Simulation summary

Task: estimate the r2SCAN+rVV10 result for one NH3 molecule in SiO$_2$ with an amorphous structure (energetically preferred site in one glass model, centered 2.48 Å from the nearest atom of the unperturbed network, closest approach N–Si at 2.03 Å, guest at rest) (remark: a learned potential made the glass).
Answer: molecular Bader charge 0.07 e, largest bond distance within the molecule 1.023 Å, maximum displacement d$_{max}$ of any glass atom 0.46 Å and host strain energy 1.17 eV

Q: What does optB88-vdW//rev-vdW-DF2 give for the ruthenium adatom on Ru(0001) with preadsorbed boron at an areal density of 23.6 B atoms/nm² (supercell area of 1.02 nm²) (remark: the same calculation in rev-vdW-DF2 missed its lab check on clean surfaces; the layer has a lower arrangement that the search missed; the search may have missed a lower arrangement of the layer)?
A: The formation energy relative to Ru(s) is -0.13 eV and the change in adsorption energy relative to the clean surface (positive = weaker binding) is -1.39 eV.

Task: estimate the LC-ωPBE-D3(BJ)/SMD//B3LYP-D4 result for the aqueous cleavage of the Si-Si bond of SiH(OH)-SiH2 in the ring SiH(OH)(SiH2)3 (a cluster model of amorphous silicon) by HF2⁻ (with 3 extra explicit water molecules and 1 M etchant, via an associative route) (remark: this method missed its lab check).
Answer: ΔG of the reactant complex vs. separated reactants (25 °C) 26.8 kJ mol⁻¹, Gibbs energy of activation Δ‡G for TS1 measured from the isolated reactants (formation of the Si-F bond, 25 °C) 52.1 kJ mol⁻¹, free energy of intermediate 1 (adduct) at 25 °C with respect to the separated reactants 34.6 kJ mol⁻¹, ΔG‡ of TS2 (Si–Si scission, 25 °C) measured from the separated reactants 45.9 kJ mol⁻¹, ΔG(IM2) relative to isolated reactants (bond cleaved, new group on central atom, T = 25 °C) 14.0 kJ mol⁻¹ and G(TS3, 2 H transfers) − ΣG(isolated reactants) at 25 °C 18.2 kJ mol⁻¹

Q: What does transition-state theory on r2SCAN+rVV10 give for the reaction H* + H* → H2(g) (recombinative desorption) at neighbouring atoms of two dimers in one row (Si-H and C-H) on H-covered Si(001)-2×1 (2.36 nm² cell) (remark: this method missed its lab check on barriers)?
A: The log10 k (k in s⁻¹) at 400 °C is -8.9, the log10 k (k in s⁻¹) at 600 °C is -3.7, the log10 k (k in s⁻¹) at 800 °C is -0.5 and the log10 k (k in s⁻¹) at 1000 °C is 1.8.

Q: What does PBEsol ΔSCF on r2SCAN+rVV10 geometries give for a surface O atom (bonded to H and Hf, and to Hf of the adsorbate; 0.1 Å above the adsorbate-free surface's top heavy atom) beside reacted HfCp(NMe2)3 (split into C9H17HfN2 (on O) and C2H7N (with H from the slab, with no bond to the surface)) on amorphous HfO$_2$ with a surface OH density of 6.7 nm⁻² (θ = 0.84 nm⁻²) (remark: its lab check passed, but had no case like this; one small patch, and a learned potential made the glass; other products may be lower)?
A: The BE(O 1s) relative to E$_{vac}$ of the surface prior to adsorption (single-line experimental calibration) is 536.05 eV and the O 1s chemical shift referenced to the substrate's own O 1s line is 1.54 eV.

Task: estimate the r2SCAN-D4//ωB97X-D3(BJ) result for the gas-phase dissociative electron attachment e⁻ + Ir(dmae) → Ir + dmae⁻ (dmae: 2-dimethylaminoethoxo) (remark: not checked against measurements).
Answer: thermochemical reaction threshold ΔE(0 K) 1.74 eV

Task: estimate the HSE06 result for an As dangling bond (backed by two Ga) near the interface of Al2O3 on As-terminated GaAs(001) (0.7 Å into the GaAs from interface 1, the upper As-terminated (001) face of GaAs against Al2O3, total charge 0, reaction: among the atoms of As• + HF, a step that breaks As-As, O-Al and F-H and forms As-H, As-As and Al-F) (remark: one path at one site in one model; a more direct path may be much lower; an end point may not be fully relaxed; may include a change elsewhere in the stack; not checked against measurements).
Answer: apparent activation energy relative to the separated neutral dangling bond and gas-phase HF 0.25 eV

Task: estimate the r2SCAN ΔSCF result for a Hf atom (bonded to 5 O at 2.09 to 2.20 Å and 1 B at 2.36 Å; bonded to the added B; 2.7 Å into the orthorhombic Hf0.5Zr0.5O2 from the electrode's outer plane that the polarization points towards) at interstitial B (1.6 Å into the orthorhombic Hf0.5Zr0.5O2 from the electrode's outer plane that the polarization points towards) in a stack of orthorhombic Hf$_{0.5}$Zr$_{0.5}$O$_2$ sandwiched between two TiN(111) electrodes with 5.6 extra O/nm² (remark: atoms' shifts narrowly missed their lab check; one small model of the interface; the oxide has a head-to-head domain wall; includes a wider rearrangement of the stack; atoms move off their sites; without the defect, a final state screened by an electron from the metal, up to 1 eV under the poorly screened one; a final state screened by an electron from the metal, up to 1 eV under the poorly screened one; the frozen core made Hf's shifts 21% too large in test molecules).
Answer: Hf 4f core-level shift relative to the same atom in the defect-free structure -1.07 eV